Computed values

Task: estimate the HSE06 result for AgAlSe2 (space group Pna21) (on the lattice of AgAlS2) (remark: doubtful: a control may not isolate what it is meant to, or may not be quite as described).
Answer: m_e* 0.21 m_e

Task: estimate the PBEsol result for Zn3Se2Te (space group P3m1, trigonal).
Answer: m_e* 0.08 m_e

Q: What does PBEsol give for CsTlIn2Cl4 (space group P2/m) (remark: doubtful)?
A: The m_e* is 0.42 m_e.

Q: What does r2SCAN give for B4P3As (space group Amm2, orthorhombic) (remark: doubtful)?
A: The m_e* is 0.30 m_e.

Q: What does HSE06+D3 give for YBr3 (space group R-3, rhombohedral)?
A: The m_e* is 1.71 m_e.

Task: estimate the HSE06 result for Pb3Cd3S2Se4 (space group P-3m1).
Answer: m_e* 0.20 m_e

Task: estimate the SG4 result for TlAgNa2F6 (space group R3, rhombohedral) (under 7.5 GPa pressure).
Answer: m_e* 0.57 m_e

Task: estimate the HSE06+D3(BJ) result for C28H12F4N4O2S2 (space group P-1, triclinic) (under 4 GPa pressure) (remark: doubtful).
Answer: m_e* 1.20 m_e

Task: estimate the r2SCAN result for Sc6InGaAl4N12 (space group Cm) (remark: doubtful: two programs disagree under PBEsol).
Answer: m_e* 1.21 m_e

Task: estimate the PBEsol result for AlB4N5 (space group I-4, tetragonal) (uniaxially strained by +3% along [001]).
Answer: m_e* 0.41 m_e

Q: What does r2SCAN give for Al2Ag2S3Te (space group C2, monoclinic) (uniaxially strained by +0.8% along [001])?
A: The m_e* is 0.23 m_e.

Q: What does r2SCAN give for Tl2SCl4Br2 (space group I4/mmm)?
A: The m_e* is 0.49 m_e.

Task: estimate the MS0 result for C9H9ClO3 (space group P2_1, monoclinic) (under 2 GPa pressure) (remark: doubtful).
Answer: m_e* 4.90 m_e

Task: estimate the LDA result for LiSeAsS (space group Cm).
Answer: m_e* 0.08 m_e

Q: What does r2SCAN give for Sr3CaO12 (space group C2) (+3.6% shear strain between [010] and [001])?
A: The m_e* is 1.39 m_e.

Q: What does rVV10 give for C5FeSe5 (space group C2/c, monoclinic) ((100) biaxial strain, ε = +2%)?
A: The m_e* is 3.80 m_e.

In experiments on TiBaO3 (P4mm), the electron mass is 6.5 m_e.
Task: estimate the MGGAC result for orthorhombic perovskite TiBaO3.
Answer: m_e* 0.79 m_e

Q: What does rVV10 give for C5H4P2O3Te2 (space group P-1, triclinic)?
A: The m_e* is 2.80 m_e.

Q: What does r²SCAN+D3(BJ) give for CS2 (space group Cmce, orthorhombic) (under 1.5 GPa pressure) (remark: doubtful)?
A: The m_e* is 0.77 m_e.

Task: estimate the r²SCAN+D3(BJ) result for NbSCl2 (space group C2, monoclinic) (remark: doubtful).
Answer: m_e* 1.76 m_e

Task: estimate the PBEsol result for C10H8I2N2Ni (space group C2/c, monoclinic) (in the C10H8I2N2Pt lattice) (remark: doubtful).
Answer: m_e* 3.43 m_e

Q: What does HLE17 give for LuNa3Cl6 (space group R3, rhombohedral)?
A: The m_e* is 2.64 m_e.

Q: What does r2SCAN give for TiSiO4 (space group P2_1, monoclinic) (remark: doubtful)?
A: The m_e* is 6.27 m_e.

Task: estimate the r2SCAN result for HP-clinoenstatite MgSiO3 ((100) plane strained biaxially by +2%, remaining dimensions unchanged).
Answer: m_e* 0.42 m_e